Calculated properties

| Crystal | System | Theory | Remark | Unrelaxed removal energy of neutral HfF₅ (all atoms fixed) [eV] |
|---|---|---|---|---|
| initially bare amorphous HfO2, then modified (O replaced by 2 F: 7.5 per nm²) | recoil ejection of HfF5 from the surface, kick along the outward normal to the group HfF5 as a whole with ligands that it shared with its neighbours, which has 2 Hf-F and 4 F-Hf bonds to the surface and whose Hf lies 1.82 Å below the highest atom, 1.19 nm² cell at 0 K | r2SCAN+rVV10 on r2SCAN geometries | not checked against measurements; a learned potential made the glass | 15.03 |